DFT results

formula & symmetry & system & functional & ionization potential (IP) [eV] \\
\hline
As2Ga3P & P63mc & (10-10) facet, 6.8 Å thin film & HSE06@PBE & 5.37 \\
I8MgPb3 & P2/m & ultrathin sheet, 2-layer slab & PBEsol+D3 & 6.05 \\